First-principles data

We ran r2SCAN meta-GGA on Y at the symmetric [1-210] tilt grain boundary with (10-12) boundary plane in hcp Ru (one solute atom per 0.69 nm²) (remark: only its sign was checked against measurements) and found that its ΔW_sep per solute atom (Rice-Wang), solute at the most stable site of either fracture surface, negative for embrittlement is -2.48 eV and its Δ(2γ_int), solute at its most stable site on either fracture surface is -0.58 J/m². We ran GGA-PBEsol on Br at the Σ3 (111)[1-10] symmetric tilt grain boundary of bcc Mo (one solute atom per 0.69 nm²) (remark: only its sign in r2SCAN was checked against measurements) and found that its Rice-Wang change in cleavage work per impurity atom (negative when embrittling), impurity left in place on cleavage is -4.29 eV. When Co replacing Ni at the (101) twin boundary in NiSi with the MnP structure (one solute atom per 1.01 nm²) is calculated with r2SCAN meta-GGA (remark: not checked against measurements; the fracture surfaces are metastable), the ΔW_sep per solute atom (Rice-Wang), solute at the most stable site of either fracture surface, negative for embrittlement is -0.05 eV, the Δ(2γ_int), solute at its most stable site on either fracture surface is -0.01 J/m² and the surface segregation energy from a substitutional site in bulk NiSi, solute at its most stable site on either fracture surface (negative if bound) is 0.03 eV. We ran r2SCAN meta-GGA on Ti at the coincidence-site-lattice interface Ru(0001)/β-Si3N4(0001) (one solute atom per 1.58 nm², matched at 25:3 surface cells, rotated by 30°, Si3N4 strained by 2.6% and 2.6%) (remark: this method missed its lab check; an idealized interface, with no sites tried inside the Si3N4; the fracture surfaces are metastable; includes a transfer of charge that parted faces wouldn't have) and found that its ΔW_sep per solute atom (Rice-Wang), solute on the Si3N4 fracture surface, negative for embrittlement is 0.96 eV and its solute effect on work of separation, ΔW_sep per unit area, solute on the Si3N4 cleavage surface is 0.10 J/m². We ran RPBE on Ni at the Rh(111)/TaN(0001) coincidence interface with Ta-terminated WC-type TaN (one solute atom per 1.00 nm², matched at 16:13 surface cells, rotated by 13.9°, TaN strained by 1.5% and 1.5%) (remark: the same calculation in r2SCAN missed its lab check; an idealized interface, with no sites tried inside the TaN; the conductor would break within itself first) and found that its ΔW_sep per solute atom (Rice-Wang), solute on the TaN fracture surface, negative for embrittlement is -0.53 eV. When C substituting for Si at the coincidence interface of Si-terminated CoSi2(111) with two sheets of graphene (one solute atom per 1.10 nm², matched at 3:7 surface cells, rotated by 10.9°, graphene strained by 0.1% and 0.1%) is calculated with r2SCAN+rVV10 (remark: the same calculation in r2SCAN missed its lab check; an idealized interface, with no sites tried inside the graphene), the ΔW_sep per solute atom (Rice-Wang), solute on the CoSi2 fracture surface, negative for embrittlement is 0.06 eV and the solute effect on work of separation, ΔW_sep per unit area, solute on the CoSi2 cleavage surface is 0.01 J/m². We ran RPBE on RuAl (CsCl prototype), Σ5 (210)[001] symmetric tilt GB, Co on Ru site (one solute atom per 1.19 nm²) (remark: not checked against measurements) and found that its ΔW_sep per solute atom (Rice-Wang), solute at the most stable site of either fracture surface, negative for embrittlement is -0.20 eV. We ran r2SCAN meta-GGA on Mo at the coincidence interface between Rh(111) and bcc Ta(110) (one solute atom per 0.75 nm², matched at 6:5 surface cells, rotated by 19.5°, Ta strained by -0.4% and -2.4%) (remark: this method missed its lab check; an idealized interface, with no sites tried inside the Ta; the host has moments that may be an artifact; the conductor would break within itself first) and found that its Rice-Wang change in cleavage work per impurity atom (negative when embrittling), impurity left on the Ta side of the cleaved interface is 2.13 eV and its W_sep(segregated) − W_sep(clean), solute on the Ta free surface is 0.45 J/m². When P at the Σ11 (113)[1-10] symmetric tilt grain boundary of fcc Ag (one solute atom per 0.70 nm²) is calculated with r2SCAN meta-GGA (remark: only its sign was checked against measurements), the ΔW_sep per solute atom (Rice-Wang), solute at the most stable site of either fracture surface, negative for embrittlement is -0.71 eV and the Δ(2γ_int), solute at its most stable site on either fracture surface is -0.16 J/m². When Ta at the Σ13 (320)[001] STGB in fcc Cu (one solute atom per 0.69 nm²) is calculated with GGA-PBEsol (remark: only its sign in r2SCAN was checked against measurements), the ΔW_sep per solute atom (Rice-Wang), solute at the most stable site of either fracture surface, negative for embrittlement is 0.44 eV. When H at the coincidence boundary between Cu (111) and Mo (110) (one solute atom per 1.11 nm², matched at 10:8 surface cells, rotated by 5.3°, Mo strained by 0.3% and -1.7%) is calculated with RPBE (remark: the same calculation in r2SCAN missed its lab check; an idealized interface, with no sites tried inside the Mo; the conductor would break within itself first), the Rice-Wang change in cleavage work per impurity atom (negative when embrittling), impurity left on the Mo side of the cleaved interface is -0.70 eV. When substitution of Si by Ta at the coincidence interface formed by the Si-terminated (111) surface of CoSi2 and the N-terminated (0001) surface of WC-type TaN (one solute atom per 0.86 nm², matched at 7:12 surface cells, rotated by 10.9°, TaN strained by -2.2% and -2.2%) is calculated with GGA-PBEsol (remark: the same calculation in r2SCAN missed its lab check; an idealized interface, with no sites tried inside the TaN; a lower structure may exist; the clean interface may be only metastable; the conductor would break within itself first; the fracture surfaces are metastable), the ΔW_sep per solute atom (Rice-Wang), solute on the CoSi2 fracture surface, negative for embrittlement is 1.29 eV.